Computed values

At the PBEsol ΔSCF on r2SCAN+rVV10 geometries level, a surface O atom (bonded to H and Si, and to Al of the adsorbate; level with the adsorbate-free surface's top heavy atom) beside intact adsorbed AlMe on α-cristobalite SiO2(101) with 4.9 single silanols per nm² (coverage 0.61 per nm²) (remark: its lab check passed, but had no case like this) shows a core-level O 1s binding energy (from the vacuum level of the adsorbate-free surface, calibrated to one measured line) of 538.99 eV and a core-level O 1s binding-energy shift (relative to the substrate's own line) of 1.05 eV.
At the HSE06 ΔSCF on r2SCAN+rVV10 geometries level, an O atom (in CO2; bonded to C; accepting 2 H bonds from N) of reacted CO2 (turned into CH2NO2 (with NH2 from the slab, on Si)) on amorphous Si<sub>3</sub>N<sub>4</sub> with areal densities of 4.3 × 10¹⁴ NH<sub>2</sub>/cm² and 4.3 × 10¹⁴ NH/cm² (at a coverage of 0.86/nm²) (remark: its lab check passed, but had no case like this; one small patch, and a learned potential made the glass; the surface is metastable, as it has a lower form; other products may be lower) shows a core-level O 1s binding energy (from the vacuum level of the adsorbate-free surface, calibrated to one measured line) of 536.21 eV.
At the r2SCAN ΔSCF on r2SCAN+rVV10 geometries level, a surface O atom (bonded to 2 H and 2 Zn; donating an H bond to F, donating an H bond to O; 0.1 Å below the adsorbate-free surface's top heavy atom) beside intact adsorbed MoF6 on a-InGaZnO<sub>4</sub> with OH coverage of 6.9 nm⁻² (at a coverage of 0.86/nm²) (remark: its lab check passed, but had no case like this; one small patch, and a learned potential made the glass; the surface is metastable, as it has a lower form; at best metastable, as a reacted form is lower; a bond of the surface opens) shows a core-level O 1s binding energy (from the vacuum level of the adsorbate-free surface, calibrated to one measured line) of 538.46 eV, a core-level O 1s binding-energy shift (relative to the substrate's own line) of 3.92 eV, an initial-state part of the O 1s shift (relative to the substrate's own line) of 2.24 eV and a final-state (screening) part of the O 1s shift (relative to the substrate's own line) of 1.68 eV.
According to r2SCAN ΔSCF on r2SCAN+rVV10 geometries, a surface O atom (bonded to 3 Al; 2.4 Å below the adsorbate-free surface's top heavy atom) beside reacted AlMe3 (split into C2H6Al (on F) and CH3 (on Al)) on am-Al<sub>2</sub>O<sub>3</sub> with a surface F concentration of 7.2 at./nm² (at a coverage of 0.90/nm²) (remark: its lab check passed, but had no case like this; one small patch, and a learned potential made the glass; the surface is metastable, as it has a lower form; other products may be lower) has a core-level O 1s binding energy (from the vacuum level of the adsorbate-free surface, calibrated to one measured line) of 537.82 eV, a core-level O 1s binding-energy shift (relative to the substrate's own line) of 0.10 eV, an initial-state part of the O 1s shift (relative to the substrate's own line) of -0.12 eV and a final-state (screening) part of the O 1s shift (relative to the substrate's own line) of 0.22 eV.
According to HSE06 ΔSCF on r2SCAN+rVV10 geometries, a surface O atom (bonded to 3 Hf, and to Si of the adsorbate; 0.2 Å below the adsorbate-free surface's top heavy atom) beside reacted Si2Cl6 (split into Cl4Si2 (on Hf and O) and 2 × Cl (on Hf)) on bare, unpassivated (-111) surface of the monoclinic polymorph of HfO<sub>2</sub> (at a coverage of 0.76/nm²) (remark: its lab check passed, but had no case like this; other products may be lower) has a core-level O 1s binding energy (from the vacuum level of the adsorbate-free surface, calibrated to one measured line) of 537.38 eV and a core-level O 1s binding-energy shift (relative to the substrate's own line) of 1.90 eV.
According to RPBE ΔSCF on r2SCAN+rVV10 geometries, an O atom (bonded to H and C) of intact adsorbed tBuCOOH on clean Ru(0001) (at a coverage of 0.99/nm²) (remark: its lab check passed, but had no case like this) has a core-level O 1s binding energy (from the Fermi level, calibrated to one measured line) of 533.07 eV.
At the PBEsol ΔSCF on r2SCAN+rVV10 geometries level, an O atom (in H2O, which has no bond to the surface; bonded to 2 H; donating an H bond to O) of reacted H2O2 (split into O (on Si) and H2O (with no bond to the surface)) on dimerized Si(100) (2×1) with a monolayer of H, one on each dimer atom (at a coverage of 0.85/nm²) (remark: other products may be lower) shows a core-level O 1s binding energy (from the vacuum level of the adsorbate-free surface, calibrated to one measured line) of 537.62 eV.
At the PBEsol ΔSCF on r2SCAN+rVV10 geometries level, an O atom (bonded to Mo; accepting an H bond from O) of intact adsorbed MoO2Cl2 on hydroxylated monoclinic ZrO2(-111), with 4.5 bridging OH per nm² (coverage 0.75 per nm²) (remark: its lab check passed, but had no case like this; a bond of the surface opens) shows a core-level O 1s binding energy (from the vacuum level of the adsorbate-free surface, calibrated to one measured line) of 535.68 eV and a core-level O 1s binding-energy shift (relative to the substrate's own line) of 0.85 eV.
According to HSE06 ΔSCF on r2SCAN+rVV10 geometries, fluorinated MgO(111), with 13.1 bridging F per nm² (remark: its lab check passed, but had no case like this) has a core-level O 1s binding energy (interior line, about 3 Å deep, from the vacuum level, calibrated to one measured line) of 536.66 eV.
At the PBEsol ΔSCF on r2SCAN+rVV10 geometries level, an O atom (bonded to C, and to Si of the surface) of intact adsorbed HCOOH on clean NiSi(010) (Pnma setting, b the shortest axis) (at a coverage of 0.89/nm²) (remark: its lab check passed, but had no case like this; the thin slab distorts; the surface is metastable, as it has a lower form) shows a core-level O 1s binding energy (from the Fermi level, calibrated to one measured line) of 531.82 eV.
At the HSE06 ΔSCF on r2SCAN+rVV10 geometries level, an O atom (in C2H3O2; bonded to C, and to Ga of the surface; one of 2 alike) of reacted acetic acid (split into C2H3O2 (on Ga) and H (on N)) on bare GaN(10-10) (coverage 1.01 per nm²) (remark: its lab check passed, but had no case like this; other products may be lower) shows a core-level O 1s binding energy (from the vacuum level of the adsorbate-free surface, calibrated to one measured line) of 537.46 eV.
At the r2SCAN ΔSCF on r2SCAN+rVV10 geometries level, a surface O atom (bonded to 3 Ti; 2.5 Å below the surface's top heavy atom; one of 6 alike) of bare rutile-phase TiO<sub>2</sub> (110) substrate shows a core-level O 1s binding energy (from the vacuum level, calibrated to one measured line) of 535.43 eV, a core-level O 1s binding-energy shift (relative to the substrate's own line) of -0.63 eV, an initial-state part of the O 1s shift (relative to the substrate's own line) of -0.60 eV and a final-state (screening) part of the O 1s shift (relative to the substrate's own line) of -0.03 eV.
At the PBEsol ΔSCF on r2SCAN+rVV10 geometries level, an O atom (bonded to H and C, and to Ir of the surface; donating an H bond to O) of intact adsorbed EtOH on Ir(111) with a quarter monolayer of O adsorbed at fcc hollows in a (2×2) pattern (at a coverage of 0.98/nm²) shows a core-level O 1s binding energy (from the Fermi level, calibrated to one measured line) of 532.74 eV.
According to RPBE ΔSCF on r2SCAN+rVV10 geometries, an O atom (bonded to C, and to 2 Mo of the surface) of intact adsorbed CF3COOH on Mo(110), with half a layer of O in threefold hollows (2×1) (coverage 0.89 per nm²) (remark: its lab check passed, but had no case like this; at best metastable, as a reacted form is lower) has a core-level O 1s binding energy (from the Fermi level, calibrated to one measured line) of 532.78 eV.